When the reaction N-H* + Hf(NMe2)4 → N-Hf(NMe2)3* + HNMe2 (Hf(NMe2)4 = tetrakis(dimethylamido)hafnium) on aminated (001) facet of monoclinic HfO<sub>2</sub> with bridge sites occupied by NH<sub>2</sub> at 3.8 groups/nm² and OH at 3.8 groups/nm² (in-plane cell area 1.06 nm²) is calculated with r2SCAN+rVV10 (remark: this method missed its lab check on barriers; the slab has a lower form), the energy of the transition state with respect to the separated reactants is -0.94 eV. When the reaction O-H* + AlH3(NMe3) → O-AlH2(NMe3)* + H2 (AlH3(NMe3) = trihydrido(trimethylamine)aluminium) on OH-terminated amorphous SiO<sub>2</sub> (4.1 OH nm⁻²) (1.45 nm² supercell, gas pressure 10 Pa) is calculated with transition-state theory on ωB97M-V//r2SCAN+rVV10 (remark: not checked against measurements; one patch of a glass that a learned potential made; the slab has a lower form), the lg(k<sub>des</sub>/s⁻¹) for gaseous product desorption, T = 250 °C is 12.6. We ran transition-state theory on r2SCAN+rVV10 on the reaction LaCp3 → C15H14La* + H* (by C-H scission, on the surface's metal atoms; LaCp3 = tris(cyclopentadienyl)lanthanum) at a full inhibitor layer of butanethiol (bound by BuSH → C4H9S* + ½ H2; 5.6 per nm²), less one molecule per cell, on clean TiN(100) surface (1.78 nm² supercell, gas pressure 10 Pa) (remark: not checked against measurements; from a constrained structure, not a true saddle; the inhibitors move aside, over an unknown barrier; the reference layer relaxed to a lower form; with estimated vibrations) and found that its base-10 logarithm of the Arrhenius A factor for reaction from the adsorbed precursor state in s⁻¹ at 250 °C is 13.1 and its log10 of the forward rate constant from the adsorbed state (s⁻¹) at 250 °C is -20.4. We ran rev-vdW-DF2//r2SCAN+rVV10 on the reaction [C6H8]H* + RuO4 → [C6H8]ORuO2(OH)* at a full inhibitor layer of 1-hexyne (bound by BuCCH → C6H9* + ½ H2; 6.3 per nm²) on clean Ru(0001) (in-plane cell area 1.57 nm²) (remark: not checked against measurements; an unconfirmed saddle) and found that its energy of the transition state with respect to the separated reactants is 0.51 eV.